DFT results

Formula	Space group	System	Theory	Remark	Result
monoclinic ZrO2	#14	defect pair of H in an interstitial position and Sc on the Zr site, charge -1, spin 1/2, about C1 symmetry, nucleus: Zr with 7 O at 2.09 to 2.26 Å, 3.35 Å from the atom with the most spin	HSE06	not checked against measurements; this charge is never the stable one	quadrupole interaction constant eQV_zz/h for zirconium-91 -18.7 MHz; asymmetry parameter η 0.18
antipolar orthorhombic (Pbca) HfO2 with Al on 6.25% of the cation sites and W on 3.12% of the cation sites	-	stress-free, one quasi-random Hf29Al2WO64 cell	HSE06 on r2SCAN+rVV10 geometries	not checked against measurements	theoretical bandgap energy (counting any defect levels) 4.06 eV
cubic AuAl2	#225	Ru diffusion by exchange with a vacancy, on Al's site, paired with a vacancy of Al	r2SCAN	-	net atomic charge of Ru from Bader analysis, lowest-energy state -1.46 e; magnetic moment of Ru in the lowest-energy state 0 μ_B; defect-induced volume change upon relaxation, lowest-energy state -6.1 Å^3; closest Ru-Al contact in the lowest-energy structure 2.57 angstrom; closest Ru-Au contact in the lowest-energy structure 2.98 angstrom
the reaction MoBr4(g) + 6 Si2Cl6(g) → MoSi2(s) + 4 SiBrCl3(g) + 6 SiCl4(g)	-	-	ωB97M(2) with measured sublimation enthalpies and rev-vdW-DF2's formation energy of the solid	the same calculation in ωB97M-V missed its lab check	ΔH_298K for the reaction -5.42 eV
amorphous oxide of In and Zn in the atomic ratio 1:2	-	O atom (bonded to 2 In and 2 Zn; 3.58 Å from the defect) at an O vacancy holding two H (charge 0; as two H on metals; the missing O was bonded to 1 In and 3 Zn; nearest metals Zn at 1.8 Å, In at 1.8 Å, Zn at 2.2 Å, Zn at 2.7 Å and In at 3.2 Å)	r2SCAN	such values missed their lab check; a learned potential made the glass	¹⁷O QCC (C_Q) -3.20 MHz; electric field gradient asymmetry parameter 0.26
O vacancy holding one H in amorphous In-Y oxide (In:Y = 5:1)	-	-	r2SCAN	a learned potential made the glass; not checked against measurements	site-to-site standard deviation of the H incorporation energy into the vacancy from H2 gas, per H, q = 0 (empty) and q = +1 (filled), EF at the CBM 0.41 eV; site-to-site standard deviation of the H incorporation energy into the vacancy from H2 gas, per H, q = +2 (empty) and q = +1 (filled), EF at the CBM 0.25 eV
clean ruthenium (0001) surface	-	ordered monolayer of the thiol C6HF5S (R-SH → RS* + ½ H2, R = pentafluorophenyl), 2.65 molecules per nm², 1 per cell	r2SCAN+rVV10 on rev-vdW-DF2 geometries	not checked against measurements	Φ_bare 5.18 eV
pristine (110) surface of rutile GeO2	-	ordered monolayer of the alcohol C18H38O (R-OH → RO* + H*, R = octadecyl, H* on a surface anion), 3.74 molecules per nm², 2 per cell	rev-vdW-DF2	not checked against measurements; sensitive to the slab's thickness; protons moved, so the layer isn't quite the equation's product	reaction energy per molecule relative to the uncoated surface and gas-phase molecules (negative = favorable) -2.90 eV; area-normalised energy of reaction between the uncoated substrate and the vapour (negative when exothermic) -10.8 eV/nm²
HfS2	P-3m1	1T polytype, in tension along [0001], other stresses relaxed	optB88-vdW	not checked against measurements	engineering tensile strain at peak stress 12.5 %
Zn(CH3)2···NH2 pre-reaction complex for gas-phase abstraction leading to Zn(CH2)(CH3) + NH3	-	doublet	PBE0-D3(BJ)//ωB97X-D3(BJ)	not checked against measurements	enthalpy relative to the separated reactants at 298 K -55.3 kJ/mol
gas-phase reaction of Al(CH3CH(CH3)O)(CH3)2 with CH3OH to form Al(CH3CH(CH3)O)(CH3O)(CH3) and CH4	-	-	ωB97M-V//ωB97X-D3(BJ)	-	enthalpy change of the reaction at 298 K -137.1 kJ/mol; ΔG_rxn (100 °C, 1 bar) -121.8 kJ/mol; ΔG_rxn (200 °C, 1 bar) -117.5 kJ/mol; ΔG_rxn (300 °C, 1 bar) -113.1 kJ/mol; ΔG_rxn (400 °C, 1 bar) -108.6 kJ/mol
luzonite Ga3AlAs4	P-43m	Mn on Ga's site, an ordered alloy	r2SCAN	-	net atomic charge of Mn from Bader analysis, defect charge state 0 0.94 e; net atomic charge of Mn from Bader analysis, defect charge state -1 0.94 e
bare Ge(100) slab with p(2×2) dimer buckling	-	N atom (in C2H6N; bonded to 2 C, and to Ge of the surface) of the adsorbed product of the step Sn(NMe2)4 → Sn(NMe2)3* + NMe2*, coverage 0.78 per nm²	PBEsol ΔSCF on r2SCAN+rVV10 geometries	its lab check passed, but had no case like this; the product may have lower forms	binding energy Eb of the nitrogen 1s level with respect to the vacuum level of the surface without adsorbates (calibrated to one measured line) 402.76 eV
β-phase Si3N4(0001) at coverages of 6.0 NH2 nm⁻² and 6.0 NH nm⁻²	-	reaction N-Ti(NMe2)3* + N2H4 → N-Ti(NMe2)2(NHNH2)* + HNMe2 (co-reactant's ligand exchange; following N-H* + Ti(NMe2)4 → N-Ti(NMe2)3* + HNMe2; the grafted Ti is bonded to one NH of the surface), 1.50 nm² cell	HSE06-D3(BJ)//r2SCAN+rVV10	not checked against measurements	adsorption energy E_ads of the reactant (negative = exothermic) -0.57 eV; net energy change from isolated reactants to isolated products -0.05 eV; reaction energy at the best site found, after byproduct desorption and relative to the separated reactants -0.37 eV; ΔE_rxn from separated reactants to products still adsorbed on the surface 0.11 eV; volatile by-product desorption energy -0.16 eV
rutile SnO2	P42/mnm	Ga on Sn's site next to a vacancy of O, charge +2, spin 1/2, about Cs symmetry, nucleus: Sn with 6 O at 2.02 to 2.21 Å, 2.21 Å from the atom with the most spin	HSE06	the isotropic part lacks core polarization	tin-119 hyperfine tensor eigenvalue with the smallest absolute value 92.7 MHz; intermediate-magnitude principal component of the tin-119 hyperfine interaction 95.3 MHz; largest-magnitude ¹¹⁹Sn A-tensor principal component 108 MHz
HfSiO4	I41/amd	Fe on Hf's site, charge +1, spin 7/2, about C1 symmetry, nucleus: Fe with 6 O at 1.98 to 2.18 Å, part of the defect and with the most spin	DD-PBE0 on HSE06 geometries	-	local spin population from Voronoi analysis 4.356 electrons